Computed values

We ran r2SCAN+rVV10 on the (110) surface of YTi2Co3 (P4/mmm) (4.2 Å film) and found that its surface energy is 1.82 J/m2.

When the monoclinic V₆C₅(110) surface (C2/m) (8.4 Å film) is calculated with vdW-DF2, the DOS within ~0.2 eV of E_F is 0.715 states/eV per atom.

When bismuth-site germanium (Ge_Bi) in BiGaO₃ (Pmc2₁) (1 in 6) is calculated with SevenNet-0 (machine-learned potential), the substitutional energy is 0.38 eV.

We ran DFT-PBEsol on a neutral vacancy on the germanium sublattice (V_Ge) in SrRuGe₃ (P6₃/mmc) (30-atom cell, from the pure elements) and found that its defect formation energy is 1.74 eV.